{"compound": "Ag₅ZnIn", "space_group": "P4/mmm", "system": "neutral native In interstitial, cell size N_atoms = 28", "method": "HSE06", "density of states within about 0.4 eV of the Fermi energy [states/eV per atom]": 0.254}
{"compound": "Ir₂CoPt", "space_group": "R3m", "system": "(112̄0) surface, 5.4 Å thick", "method": "HSE06", "magnetic moment per atom [μB per atom]": 0.82}
{"compound": "Ba₈Au₂AgP", "space_group": "P2/m", "system": "neutral N interstitial, cell size N_atoms = 24", "method": "TM", "density of states within about 0.4 eV of the Fermi energy [states/eV per atom]": 0.789}
{"compound": "MgHg₂ZnS₄", "space_group": "R3m", "system": "Ga at the Zn position, substituted fraction x = 1/4", "method": "PBEsol", "substitution energy [eV]": 0.85}
{"compound": "V₃Cr₃Pd₂", "space_group": "R32", "method": "PBEsol", "volume [A^3/atom]": 12.9}
{"compound": "CsCdN₃O₆", "space_group": "R3", "system": "S at the N position, 16.7% S-doped", "method": "LDA", "total magnetization of the cell [Bohr magnetons]": 1, "largest single-site spin moment (m_max) [Bohr magnetons]": 0.251}
{"compound": "CoAu₂Zn₅", "space_group": "I4/mmm", "system": "(100) surface, 5.9 Å thick", "method": "r2SCAN", "γ_surf [J m⁻²]": 1.22}
{"compound": "Zr₂TaFe", "space_group": "P4mm", "system": "(110) surface, 8.8 Å thick", "method": "PBEsol", "work function φ [eV]": 3.97}
{"compound": "NbV₂C", "space_group": "Cmcm", "method": "PBEsol", "Debye temperature from elastic constants [K]": 664.8}
{"compound": "Sc₃Pd₂NiSn₃", "space_group": "P6̄2m", "system": "neutral Sc vacancy, cell size N_atoms = 27", "method": "HISS", "density of states within about 0.4 eV of the Fermi energy [states/eV per atom]": 0.310}
{"compound": "MgAg₃", "space_group": "P6₃/mmc", "system": "(0001) surface, 4.7 Å thick", "method": "r2SCAN+SOC", "density of states within about 0.2 eV of the Fermi energy [states/eV per atom]": 0.338}
{"compound": "ordered In₀.₂₅Ga₀.₇₅As", "space_group": "Pm3̄m", "method": "MACE-MPA-0 (machine-learned potential)", "remark": "doubtful: the cell and its end members may not have kept one structure", "mixing enthalpy with respect to Fm3̄m InAs and Fm3̄m GaAs [meV atom⁻¹]": 37.90}
{"compound": "IrNi₅", "space_group": "Cm", "method": "HSE06", "density of states within about 0.2 eV of the Fermi energy [states/eV per atom]": 0.366, "spin polarisation in the vicinity of the Fermi level [%]": -11.45, "largest single-site spin moment (m_max) [Bohr magnetons]": 1.099}
{"compound": "ScGa2F9", "space_group": "P-3m1", "method": "PBEsol", "remark": "doubtful: two programs disagree under PBEsol", "theoretical bandgap energy [eV]": 5.63}
{"compound": "CaGeO₃", "space_group": "R3̄", "system": "neutral Ca vacancy, cell size N_atoms = 40", "method": "r2SCAN", "theoretical largest energy gap near the Fermi level [eV]": 4.195, "theoretical electronic gap between occupied and empty levels [eV]": 0.000}
{"compound": "Co₃Ni", "space_group": "Pmmn", "system": "(100) surface, 6.0 Å thick", "method": "mBEEF", "magnetic moment per atom [μB per atom]": 1.55}
{"compound": "Pt₂CuAl", "space_group": "P4/mmm", "system": "Si at the Al position, 25% Si-doped", "method": "r2SCAN", "density of states within about 0.4 eV of the Fermi energy [states/eV per atom]": 0.215}
{"compound": "InAl₅P₂As₄", "space_group": "P3m1", "system": "neutral In vacancy, cell size N_atoms = 48", "method": "r2SCAN", "average outward movement of the atoms coordinating the defect site [angstrom]": -0.303, "largest displacement of a host atom [angstrom]": 0.440}
{"compound": "In6GaP4As3", "space_group": "Cm", "system": "neutral H interstitial, 28-atom cell, from the pure elements", "method": "HSE06", "remark": "doubtful: it includes the strain energy of another functional's geometry", "E_f [eV]": 1.59}
{"compound": "NbVO5", "space_group": "P21/m", "system": "(010) surface, 3.7 Å film", "method": "r2SCAN+D3(BJ)", "γ_surf [J m⁻²]": 0.69}
{"compound": "Sc₁₀Ge₃Te₃", "space_group": "P6̄2m", "method": "AM05", "density of states within about 0.4 eV of the Fermi energy [states/eV per atom]": 0.822}
{"compound": "Ru₃Rh₂CoAl₆", "space_group": "Immm", "system": "(001) surface, 12.5 Å thick", "method": "PBEsol", "γ_surf [J m⁻²]": 2.47}
{"compound": "SrIrZn₂", "space_group": "P6₃/mmc", "method": "r2SCAN", "E_form [eV atom⁻¹]": -0.34}
{"compound": "LaSeCl", "space_group": "Pnma", "system": "(100) surface, 15.0 Å thick", "method": "r2SCAN", "theoretical lowest direct bandgap [eV]": 1.728}